LiCs2AsS4 [Fddd] by r²SCAN+rVV10 => theoretical density 3.24 g/cm3, atomization energy per atom 3.40 eV/atom
HgKRbBr4 [Cmcm] by r2SCAN meta-GGA => theoretical density 3.71 g/cm3, energy relative to competing phases 40 meV atom⁻¹, atomization energy per atom 2.41 eV/atom
NiLi2O3 [C2/m] by DFT (PBE) => theoretical density 4.07 g/cm3, energy relative to competing phases -88 meV atom⁻¹, atomization energy per atom 4.36 eV/atom
CsLiCd3O4 [P21/m] by r2SCAN meta-GGA => theoretical density 6.18 g/cm3, energy relative to competing phases 56 meV atom⁻¹, atomization energy per atom 3.19 eV/atom
ordered Cs0.5Rb0.5H [R-3m] by r²SCAN+rVV10 => theoretical density 3.19 g/cm3, energy relative to competing phases 7 meV atom⁻¹, atomization energy per atom 1.85 eV/atom
Ir3W [Pm-3m] by r2SCAN meta-GGA => theoretical density 21.79 g/cm3, energy relative to competing phases 77 meV atom⁻¹, atomization energy per atom 7.63 eV/atom, DOS at EF 0.65 per eV per atom
FeLiF3 [Cc] by r²SCAN+U => theoretical density 3.72 g/cm3, energy relative to competing phases 29 meV atom⁻¹
Mg5S4F2 [P-4m2] by DFT (PBE) => theoretical density 2.66 g/cm3, atomization energy per atom 3.97 eV/atom
AcSbTe [Pnma] by DFT (PBE) => theoretical density 7.63 g/cm3, energy relative to competing phases 18 meV atom⁻¹, atomization energy per atom 4.17 eV/atom
AlLi3F6 [P-31m] by r²SCAN+U => theoretical density 2.86 g/cm3
LiMn3O3F [Amm2] by r²SCAN+U => theoretical density 3.86 g/cm3
BiLi5S4 [R-3m] by r²SCAN+rVV10 => theoretical density 3.42 g/cm3, energy relative to competing phases 22 meV atom⁻¹, atomization energy per atom 3.53 eV/atom